Formula	System	Theory	Remark	Decadic logarithm of the reactive sticking coefficient at 300 °C in the absence of blocking by the layer
the reaction (CH3)3CNH2* → CH3C(CH2)(CH3)NH2* + H* on Ru(0001) precovered with 1.3 cod per nm²	1.59 nm² cell, cod: 1,5-cyclooctadiene	harmonic transition-state theory on r2SCAN+rVV10//rev-vdW-DF2	the same calculation in rev-vdW-DF2 missed its lab check on clean surfaces' barriers; any barrier to entering the layer is left out; may be too fast, as any rise to the separated fragments isn't counted	0.0
Mo(C$_{6}$H$_{6}$)$_{2}$* → Mo(C$_{6}$H$_{6}$)* + C$_{6}$H$_{6}$* on CO-precovered Mo(321) (6.6 CO/nm²)	cell cross-section 1.67 nm^2	harmonic transition-state theory on rev-vdW-DF2	this method missed its lab check on clean surfaces' barriers; the saddle has no imaginary mode on a rigid slab; a lower path may have been missed; may be too fast, as any rise to the separated fragments isn't counted	0.0
Ir(CH$_{2}$CHCH$_{2}$)$_{3}$* → Ir(CH$_{2}$CHCH$_{2}$)$_{2}$* + CH$_{2}$CHCH$_{2}$* on Ir(111) with 1.9 CH$_{2}$CHCH$_{2}$/nm² preadsorbed	cell cross-section 1.61 nm^2	harmonic transition-state theory on optB88-vdW//rev-vdW-DF2	the same calculation in rev-vdW-DF2 missed its lab check on clean surfaces' barriers; any barrier to entering the layer is left out; may be too fast, as any rise to the separated fragments isn't counted	-0.2
the reaction HCOOH* → CHOH* + O* on Rh(111) precovered with 3.0 PF3 per nm²	1.01 nm² cell	harmonic transition-state theory on rev-vdW-DF2	this method missed its lab check on clean surfaces' barriers; the barrier may be too high, as the path starts above the reactants' lowest state; any barrier to entering the layer is left out	-6.5
surface reaction NbI$_{5}$* → NbI$_{4}$* + I* on silicon-terminated NbSi$_{2}$(10-12) precovered with 6.5 CH$_{3}$/nm²	cell cross-section 1.53 nm^2	harmonic transition-state theory on rev-vdW-DF2	this method missed its lab check on clean surfaces' barriers; the barrier may be far too high, as the path may not begin at the reactant's lowest pose; the surface itself rearranges; the layer rearranges into a higher form than its reference, and a lower one may exist; may include a further rebuilding of the surface; may be too fast, as any rise to the separated fragments isn't counted	-14.1
SiH$_{3}$Cl* → SiH$_{3}$* + Cl* on Ni/Si-terminated NiSi(111) with 6.9 Cl/nm² preadsorbed	cell cross-section 1.16 nm^2	harmonic transition-state theory on RPBE//rev-vdW-DF2	the surface itself rearranges; the layer rearranges into a higher form than its reference, and a lower one may exist; DFT didn't follow the whole path	-26.7
Si$_{3}$H$_{8}$* → SiH$_{3}$SiH$_{2}$* + SiH$_{3}$* step on Si-terminated tetragonal-phase MoSi$_{2}$(112) at an Cl pre-coverage of 8.1 nm⁻²	cell cross-section 1.24 nm^2	harmonic transition-state theory on optB88-vdW//rev-vdW-DF2	the same calculation in rev-vdW-DF2 missed its lab check on clean surfaces' barriers; the layer has a lower arrangement that the search missed; the surface itself rearranges; the layer rearranges into a higher form than its reference, and a lower one may exist; may include a further rebuilding of the surface; DFT didn't follow the whole path	-27.2